Q: What does GFN1-xTB (tight binding) give for CSi2N4 (P21/m)?
A: The compression modulus is 249 GPa.

Q: What does PBE+D3(BJ) give for trigonal Mo2SSe3 (P3m1) (+0.75% biaxial strain in the (0001) plane)?
A: The strain energy is 1.546 meV/atom and the mean biaxial stress (tension positive) is 1.791 GPa.

Task: estimate the DFT (PBEsol) result for tetragonal Hf4N3 (I4/mmm) (+0.75% uniaxial strain along [001]).
Answer: theoretical band gap 0.00 eV

Task: estimate the PBE+D3(BJ) result for trigonal W2Mo2SSe7 (P3m1) (-0.5% biaxial strain in the (0001) plane).
Answer: hole effective mass mh* harmonically averaged over directions 1.038 m_e, strain energy 0.792 meV/atom and mean biaxial stress (tension positive) -1.191 GPa